DFT results

DFT-r2SCAN predicts that Pd on the Au site (5-fold site) in tetragonal LaAu3In4 [P4/mmm, #123] (on 1 of 12 sublattice sites) has a ΔE_sub of -0.16 eV.
WC gives a (11-20) slab of rhombohedral HgZn2S3 [R3m, #160] (3.9 Å thin film) a calculated minimum direct band gap of 2.683 eV.